| crystal | symmetry | system | functional | surface energy [J/m2] |
|---|---|---|---|---|
| CaTa2O6 (201) | Pnma, No. 62 | - | r2SCAN meta-GGA | 1.00 |
| tetragonal Nb5Ge3 (101) | - | - | r2SCAN meta-GGA | 1.94 |
| BiAuTe | P213 | (210) surface | r2SCAN meta-GGA | 0.40 |
| Ti13Ni6Pt12N6 (100) | Pm-3m, No. 221 | another cut | r2SCAN meta-GGA | 1.93 |